formula & symmetry & theory & remark & ΔHf [eV/atom] \\
\hline
monoclinic TaZr3Si3Ge & Pm & PET-MAD-S 1.6 (machine-learned potential) & doubtful: the cells may differ in a second way, such as a distortion that only some of them made, so their differences needn't come from the stated change & -0.80 \\
In4C2Ge & R3m & rev-vdW-DF2 & - & 0.80 \\